DFT results

monoclinic In6AsSb5 (#8) / DFT (PBEsol) / energy of formation: -0.08 eV per atom
tetragonal AlAg2Li (#123), +1% biaxial strain in the (001) plane / DFT (PBE) / density of states within about 0.2 eV of the Fermi level: 0.256 states/eV per atom / mean Fermi velocity: 12.01 10⁵ m/s / energy relative to the unstrained cell: 0.964 meV/atom / mean in-plane stress, positive in tension: 1.229 GPa
AsNbO4 (Cmmm) / DFT (PBEsol) / volume: 11.9 Å³ per atom
hexagonal ordered Si0.5Ge0.5 (#194) / DFT-LDA / volume: 17.2 Å³ per atom
orthorhombic GePt3S4 (#47) / PET-OMAD-S (machine-learned potential) / lowest optical phonon at the zone centre (negative if imaginary): -100.7 cm⁻¹
trigonal TaSbCl (#156), at 6 GPa / PBE+D3(BJ) / density of states within about 0.2 eV of the Fermi level: 0.427 states/eV per atom / mean Fermi velocity: 5.510 10⁵ m/s
Bi3InSeTe5 (Cm) / PET-OMAD-S (machine-learned potential) / lowest optical phonon at the zone centre (negative if imaginary): 31.58 cm⁻¹
tetragonal manganous oxide (#119), +0.75% biaxial strain in the (001) plane / rigid-ion Morse (force field) / mean in-plane stress, positive in tension: -0.365 GPa
orthorhombic Sn3CuAu2 (#36) / PET-OMAD-S (machine-learned potential) / lowest optical phonon at the zone centre (negative if imaginary): 28.81 cm⁻¹
trigonal InGaBN3 (#156) / PBE0 / theoretical smallest direct gap: 2.531 eV
tetragonal MnNbBaSb2 (#119) / DFT (PBEsol) / energy of formation: -0.35 eV per atom
monoclinic CuSbI4 (#10) / vdW-DF2 / theoretical band gap: 0.48 eV
tetragonal Al2YLaO6 (#121) / WC (remark: doubtful) / hole mass (harmonic mean over directions): 1.079 m_e
tetragonal TiZrBa2O6 (#123), at 8 GPa / DFT (PBEsol) / volume: 13.1 Å³ per atom
InAlO3 (R3c), +3% biaxial strain in the (11-20) plane / DFT (PBEsol) / volume: 10.7 Å³ per atom
Pb3S2Se (I4/mmm), +1% biaxial strain in the (001) plane / DFT (PBEsol) / volume: 27.1 Å³ per atom